crystal	space group	method	result	observed
LiMgN	F4̄3m	vdW-DF3-opt2	density 2.45 g cm⁻³; energy above the convex hull of competing phases -69 meV/atom	LiMgN (antifluorite type): density 2.41 g/cm³
PtSnTe	P213	DFT-r2SCAN	theoretical bandgap energy 0.17 eV	-
CaIr₂P₂	P3₂21	DFT-r2SCAN	formation enthalpy -1.03 eV atom⁻¹	-
YNiGa₂	Cmcm	DFT-r2SCAN	solar absorptance α_s (flat surface) 40 %; −ε′/ε″ (633 nm) 0.29; 633 nm reflectivity 56 %; daylight transmittance at a film thickness of 10 nm 34 %; polarised reflectance contrast ΔR at 633 nm 2 points; ⟨ε_2^inter⟩ (λ = 800–2500 nm) 26.6	-